According to DD-RSH-CAM, Li on Ga's site in alpha-Ga2O3 in R-3c (remark: this charge state isn't settled) has a nearest-neighbour Li–O distance, charge state +4 of 1.83 angstrom and a displacement of Li from the lattice site in charge state +4 of 0.75 angstrom.